Calculated properties

Task: estimate the r2SCAN result for Pb3Si2O7 (R-3c).
Answer: hull distance 0.0 meV/atom, cohesive energy per atom 5.33 eV atom⁻¹, theoretical density 6.72 g/cm^3 and formation enthalpy with spin-orbit coupling -2.110 eV atom⁻¹
In experiments on it, the density is 6840 kg/m³, or 6.84 g/cm³.